| compound | symmetry | case | functional | result |
|---|---|---|---|---|
| monoclinic CdAuCsSe2 | C2/m | neutral antisite Cd on the Au sublattice, 30-atom cell, chemical potentials of the pure elements | MACE-MPA-0 (machine-learned potential) | energy of formation 0.16 eV |
| tetragonal PtFr5PoO2 | P4/mmm | neutral missing O atom, simulation box of 36 atoms | r2SCAN | avg. 1NN radial relaxation around the defect (+ outward, − inward) 0.071 angstrom; largest atomic shift in the host crystal 0.161 angstrom |